Simulation summary

PBEsol ΔSCF on r²SCAN+rVV10 geometries predicts that a surface O atom (bonded to Si, and to Mo of the adsorbate; 0.1 Å above the adsorbate-free surface's top heavy atom) beside reacted MoOCl4 (split into Cl3MoO (on O) and Cl (on Si)) on amorphous SiO2 with 4.1 F per nm² (coverage 0.69 per nm²) (remark: its lab check passed, but had no case like this; one small patch, and a learned potential made the glass; the surface is metastable, as it has a lower form; other products may be lower) has an O 1s BE (vs. E_vac of the adsorbate-free surface, one-point calibration to experiment) of 538.03 eV and a XPS chemical shift of O 1s from the substrate component of -0.74 eV.